Calculated properties

| Formula | Space group | Theory | Result |
|---|---|---|---|
| tetragonal CrRu6Ti | P4/mmm, no. 123 | GGA-PBEsol | c33 433.6 GPa; c44 198.1 GPa; maximum zone-centre vibrational frequency of the computational cell 244.8 1/cm; Poisson's ratio (Voigt–Reuss–Hill average) 0.284; isotropic aggregate VP 6.653 km s⁻¹; transverse elastic wave velocity in the polycrystal 3.652 km s⁻¹ |
| tetragonal Hf2N3Zr2 | I4/mmm, no. 139 | GGA-PBEsol | c33 413.0 GPa; c44 127.3 GPa; Poisson's ratio (Voigt–Reuss–Hill average) 0.294; isotropic aggregate VP 6.013 km s⁻¹; transverse elastic wave velocity in the polycrystal 3.250 km s⁻¹; ΘD (elastic) 455.9 K |
| trigonal AlGa2N2P | P3m1, no. 156 | GGA-PBEsol | c33 293.9 GPa; c44 57.42 GPa; Poisson's ratio (Voigt–Reuss–Hill average) 0.289; estimated Vickers hardness (empirical correlation) 9.559 GPa; isotropic aggregate VP 6.901 km s⁻¹; transverse elastic wave velocity in the polycrystal 3.757 km s⁻¹ |
| trigonal As2BiLu3 | P-3m1, no. 164 | r2SCAN meta-GGA | c33 132.1 GPa; c44 66.40 GPa; Poisson's ratio (Voigt–Reuss–Hill average) 0.229; isotropic aggregate VP 3.836 km s⁻¹; transverse elastic wave velocity in the polycrystal 2.276 km s⁻¹; ΘD (elastic) 256.8 K |